Simulation summary

formula; system; method; remark; result
amorphous hydrogenated silicon with 10 at.% hydrogen content (simulated as H12Si108); reaction Si-Si + H2O → Si-OH + H-Si of one molecule with one Si-Si bond, at one 2.35 Å bond picked as typical, with the attacked Si bonded to 4 Si, and the leaving Si to 4 Si at angles of 98°, 100° and 102° to the bond, with the molecule beside it, before it reacts; r2SCAN+rVV10; a learned potential made the glass; "distance from the attacked Si to the leaving Si 2.36 Å; distance from the attacked Si to the molecule's O 2.95 Å; distance from the molecule's O to the transferred H 0.98 Å; distance from the leaving Si to the transferred H 3.19 Å"
glassy SiO_x at x = 1.5 (Si44O66 structural model); reaction Si-Si + NH3 → Si-NH2 + H-Si of one molecule with one Si-Si bond, at one 2.29 Å bond picked as typical, with the attacked Si bonded to 2 O and 2 Si, and the leaving Si to 1 O and 3 Si at angles of 101°, 104° and 110° to the bond, with the molecule beside it, before it reacts; r2SCAN+rVV10; the glass is a bond-switching model; "distance from the attacked Si to the leaving Si 2.29 Å; distance from the attacked Si to the molecule's N 5.32 Å; distance from the molecule's N to the transferred H 1.02 Å; distance from the leaving Si to the transferred H 5.46 Å"